{"compound": "oxygen vacancy near the HfO₂/Si(001) interface", "system": "6.5 Å into the amorphous HfO2 from interface 1, the upper (001) face of Si against HfO2, total charge +2, reaction: H in the O vacancy + H on a nearby anion → the vacancy + H2", "method": "HSE06", "remark": "one path at one site in one model; the H2 is bound to the site; a doubtful saddle; no saddle lies above both ends; not checked against measurements", "E_a,fwd [eV]": 1.10}
{"compound": "NiAl (nickel monoaluminide)", "space_group": "No. 221", "system": "freestanding (110) thin film (t = 5.06 nm), number of atomic layers N = 25", "method": "r2SCAN", "relaxed interlayer distance between layers 1 and 2 from the top [angstrom]": 2.015, "relaxed interlayer distance between layers 2 and 3 from the top [angstrom]": 2.014, "relaxed interlayer distance between layers 3 and 4 from the top [angstrom]": 2.030}